Q: What does r2SCAN shifted to the HSE06 gap give for Bi<sub>6</sub>O<sub>12</sub>U (space group R-3)?
A: The refractive index at 589 nm (across c) is 2.30 and the refractive index at 589 nm (along c) is 2.33.

Task: estimate the r2SCAN+rVV10 shifted to the HSE06 gap result for Li4Y3PuTe8 (space group R-3m).
Answer: refractive index at 589 nm (across c) 3.29 and refractive index at 589 nm (along c) 2.95

Q: What does r2SCAN+rVV10 shifted to the HSE06 gap give for rhombohedral KErIn$_2$Br$_6$ (space group #146)?
A: The refractive index at 589 nm (across c) is 2.06 and the refractive index at 589 nm (along c) is 2.02.

Q: What does r2SCAN shifted to the HSE06 gap give for Cu4In3AlSe8 (space group P1)?
A: The refractive index at 589 nm (at 33° from b) is 3.07, the refractive index at 589 nm (at 42° from c) is 3.13 and the refractive index at 589 nm (at 9° from a) is 3.13.